DFT results

Cd1 Pb2 S5 Sn2 (R$\bar{3}$m) by TASK → hole mass (harmonic mean over directions) 0.254 m_e
Zn2ZrO4 (Fd-3m) by PBEsol (remark: doubtful) → hole mass (harmonic mean over directions) 1.257 m_e
BaSr3Cl4F4 (I4mm) by PBEsol (remark: doubtful) → hole mass (harmonic mean over directions) 1.170 m_e
CuAgSiSe3 (P21) by PBEsol → hole mass (harmonic mean over directions) 0.701 m_e, shear modulus (Hill average) 21.89 GPa, Young's modulus (Hill average) 59.18 GPa, highest zone-centre vibration of the computed cell 425.8 cm⁻¹, energy of mixing from Cu2SiSe3 and Ag2SiSe3 in the Cmc21 structure 2.221 meV/atom, Poisson's ratio (Hill average) 0.351
KRbGa2F6 (P1) by PBEsol (remark: doubtful) → hole mass (harmonic mean over directions) 5.059 m_e
Tl2PdCl3Br (Amm2) by r²SCAN → hole mass (harmonic mean over directions) 0.589 m_e
S4 Te1 Tl2 (I4/m) by PBEsol (remark: doubtful) → hole mass (harmonic mean over directions) 0.741 m_e
ZrSiC2 (P3m1) by HSE06 (remark: doubtful) → hole mass (harmonic mean over directions) 0.475 m_e
Al1 Ba2 Bi1 O6 (Fm$\bar{3}$m) by HSE06 (remark: doubtful) → hole mass (harmonic mean over directions) 0.962 m_e
barium gallate (Ama2) by PBEsol → hole mass (harmonic mean over directions) 1.496 m_e, shear modulus (Hill average) 31.21 GPa, Young's modulus (Hill average) 82.85 GPa, highest zone-centre vibration of the computed cell 773.1 cm⁻¹, Poisson's ratio (Hill average) 0.327, longitudinal speed of sound in a polycrystal 4.843 km/s
B4 In1 N5 (I$\bar{4}$m2) by LDA (remark: doubtful) → hole mass (harmonic mean over directions) 0.928 m_e
Cl4 Cu2 Zn1 (I$\bar{4}$2m) by SCAN+rVV10 → hole mass (harmonic mean over directions) 1.856 m_e